amorphous Si36N22C28H54 (SiCN:H, [H] = 39 at.%), reaction Si-N + H2S → Si-SH + H-N of one molecule with one Si-N bond, at one 1.77 Å bond picked for a low transition state, with the attacked Si bonded to 2 N and 2 C, and the leaving N to 1 H and 2 Si at angles of 116° and 118° to the bond, at the transition state by r2SCAN+rVV10 (remark: the glass is a bond-switching model; the highest of 2 saddles; the attacked bond doesn't fully break; a higher saddle may lie on the way) => imaginary wavenumber with the rest of the glass held still 6 cm-1, distance from the attacked Si to the leaving N 1.91 Å, distance from the attacked Si to the molecule's S 3.14 Å, distance from the molecule's S to the transferred H 2.32 Å, distance from the leaving N to the transferred H 1.05 Å
Si4O5N2 in the amorphous state, reaction Si-O + HF → Si-F + H-O of one molecule with one Si-O bond, at one 1.65 Å bond picked for a low product, with the attacked Si bonded to 2 O and 2 N, and the leaving O to 2 Si at an angle of 91° to the bond, at the transition state by r2SCAN+rVV10 (remark: a learned potential made the glass; the attacked bond doesn't fully break) => imaginary wavenumber with the rest of the glass held still 164 cm-1, distance from the attacked Si to the leaving O 1.74 Å, distance from the attacked Si to the molecule's F 2.34 Å, distance from the molecule's F to the transferred H 1.04 Å, distance from the leaving O to the transferred H 1.30 Å
hydrogenated amorphous silicon carbonitride (SiCN:H) with 21% H (modelled as Si46N32C26H28), reaction Si-N + H2O → Si-OH + H-N of one molecule with one Si-N bond, at one 1.84 Å bond picked for a low transition state, with the attacked Si bonded to 1 N and 3 C, and the leaving N to 3 Si at angles of 84° and 132° to the bond, at the transition state by r2SCAN+rVV10 (remark: the glass is a bond-switching model) => imaginary wavenumber with the rest of the glass held still 411 cm-1, distance from the attacked Si to the leaving N 2.25 Å, distance from the attacked Si to the molecule's O 1.83 Å, distance from the molecule's O to the transferred H 1.03 Å, distance from the leaving N to the transferred H 1.59 Å
hydrogenated amorphous silicon carbide (SiC:H) with 42% H (modelled as Si40C44H60), reaction Si-Si + H2O → Si-OH + H-Si of one molecule with one Si-Si bond, at one 2.4 Å bond picked as typical, with the attacked Si bonded to 1 H, 1 C and 2 Si, and the leaving Si to 3 C and 1 Si at angles of 89°, 111° and 119° to the bond, at the transition state by r2SCAN+rVV10 (remark: the glass is a bond-switching model) => imaginary wavenumber with the rest of the glass held still 427 cm-1, distance from the attacked Si to the leaving Si 3.15 Å, distance from the attacked Si to the molecule's O 1.77 Å, distance from the molecule's O to the transferred H 1.06 Å, distance from the leaving Si to the transferred H 2.39 Å
porous carbon-doped oxide (SiCOH) with a methyl-to-silicon ratio of 2:3 (Si27C18O45H54 supercell), reaction Si-O + H2O → Si-OH + H-O of one molecule with one Si-O bond, transition structure for one 1.63 Å bond taken as typical, between an attacked Si with 3 O and 1 C nearest neighbours and a leaving O with 2 Si at 134° to the bond by r2SCAN+rVV10 (remark: the glass is a bond-switching model) => imaginary wavenumber with the rest of the glass held still 133 cm-1, distance from the attacked Si to the leaving O 1.87 Å, distance from the attacked Si to the molecule's O 1.81 Å, distance from the molecule's O to the transferred H 1.47 Å, distance from the leaving O to the transferred H 1.05 Å
amorphous Al2O3, reaction Al-O + HBr → Al-Br + H-O of one molecule with one Al-O bond, at one 1.74 Å bond picked as typical, with the attacked Al bonded to 4 O, and the leaving O to 3 Al at angles of 114° and 116° to the bond, at the transition state by r2SCAN+rVV10 (remark: a learned potential made the glass; other bonds change too; the highest of 2 saddles; the attacked bond doesn't fully break; a higher saddle may lie on the way; the search may have missed a lower form) => imaginary wavenumber with the rest of the glass held still 876 cm-1, distance from the attacked Al to the leaving O 1.75 Å, distance from the attacked Al to the molecule's Br 2.90 Å, distance from the molecule's Br to the transferred H 1.71 Å, distance from the leaving O to the transferred H 2.71 Å
H-containing amorphous SiBCN (8 at.% H, simulated as Si28B24N54C8H10), reaction Si-C + H2O → Si-OH + H-C of one molecule with one Si-C bond, at one 1.82 Å bond picked for a low transition state, with the attacked Si bonded to 3 N and 1 C, and the leaving C to 1 B and 2 Si at angles of 106° and 133° to the bond, at the transition state by r2SCAN+rVV10 (remark: the glass is a bond-switching model; other bonds change too; the attacked bond doesn't fully break) => imaginary wavenumber with the rest of the glass held still 1106 cm-1, distance from the attacked Si to the leaving C 1.89 Å, distance from the attacked Si to the molecule's O 2.17 Å, distance from the molecule's O to the transferred H 1.30 Å, distance from the leaving C to the transferred H 1.35 Å
SiO2 (amorphous, ordinary density, from bond switching), reaction Si-O + H2O → Si-OH + H-O of one molecule with one Si-O bond, at one typical 1.6 Å bond of the attacked SiO4 unit, leaving O shared by 2 Si with a bond angle of 156°, transition-state values by r2SCAN+rVV10 (remark: the glass is a bond-switching model) => imaginary wavenumber with the rest of the glass held still 468 cm-1, distance from the attacked Si to the leaving O 1.90 Å, distance from the attacked Si to the molecule's O 1.81 Å, distance from the molecule's O to the transferred H 1.43 Å, distance from the leaving O to the transferred H 1.07 Å
amorphous Si42C10O64 cell representing H-free SiOC with 9 at.% C, reaction Si-O + HF → Si-F + H-O of one molecule with one Si-O bond, at one typical 1.61 Å bond of the attacked SiO4 unit, leaving O shared by 2 Si with a bond angle of 122°, transition-state values by r2SCAN+rVV10 (remark: the glass is a bond-switching model; the attacked bond doesn't fully break) => imaginary wavenumber with the rest of the glass held still 716 cm-1, distance from the attacked Si to the leaving O 1.75 Å, distance from the attacked Si to the molecule's F 1.88 Å, distance from the molecule's F to the transferred H 1.12 Å, distance from the leaving O to the transferred H 1.29 Å
SiN:H (amorphous, H content 20 at.%, model Si44N62H26), reaction Si-N + H2O → Si-OH + H-N of one molecule with one Si-N bond, at the transition state for one representative 1.8 Å Si–N bond, attacked Si coordinated by 4 N, leaving N by 3 Si at 113° and 140° to that bond by r2SCAN+rVV10 (remark: the glass is a bond-switching model; the attacked bond doesn't fully break) => imaginary wavenumber with the rest of the glass held still 1041 cm-1, distance from the attacked Si to the leaving N 1.97 Å, distance from the attacked Si to the molecule's O 1.97 Å, distance from the molecule's O to the transferred H 1.23 Å, distance from the leaving N to the transferred H 1.26 Å
organosilicate glass (SiCOH) with one methyl group to three Si (modelled as Si30C10O55H30), reaction Si-CH3 + HCl → Si-Cl + CH4 of one molecule with one Si-CH3 bond, at one 1.83 Å bond picked as typical, with the attacked Si bonded to 3 O and 1 C, and the leaving C to 3 H and 1 Si at angles of 110°, 110° and 112° to the bond, at the transition state by r2SCAN+rVV10 (remark: the glass is a bond-switching model) => imaginary wavenumber with the rest of the glass held still 373 cm-1, distance from the attacked Si to the leaving C 2.16 Å, distance from the attacked Si to the molecule's Cl 2.70 Å, distance from the molecule's Cl to the transferred H 1.77 Å, distance from the leaving C to the transferred H 1.24 Å
amorphous Hf2Si2O5N2, reaction Hf-O + H2O → Hf-OH + H-O of one molecule with one Hf-O bond, at one 2.21 Å bond picked for a low transition state, with the attacked Hf bonded to 6 O, and the leaving O to 3 Hf at angles of 99° and 137° to the bond, at the transition state by r2SCAN+rVV10 (remark: a learned potential made the glass; other bonds change too; the attacked bond doesn't fully break) => imaginary wavenumber with the rest of the glass held still 1081 cm-1, distance from the attacked Hf to the leaving O 2.38 Å, distance from the attacked Hf to the molecule's O 2.27 Å, distance from the molecule's O to the transferred H 1.23 Å, distance from the leaving O to the transferred H 1.29 Å
amorphous Si36O75H6 cell representing SiO2 with one OH per six silicon atoms, reaction Si-OH + HF → Si-F + H2O of one molecule with one Si-OH bond, at one 1.61 Å bond picked as typical, with the attacked Si bonded to 4 O, and the leaving O to 1 H and 1 Si at an angle of 127° to the bond, at the transition state by r2SCAN+rVV10 (remark: the glass is a bond-switching model; the highest of 2 saddles) => imaginary wavenumber with the rest of the glass held still 425 cm-1, distance from the attacked Si to the leaving O 1.74 Å, distance from the attacked Si to the molecule's F 2.01 Å, distance from the molecule's F to the transferred H 1.31 Å, distance from the leaving O to the transferred H 1.09 Å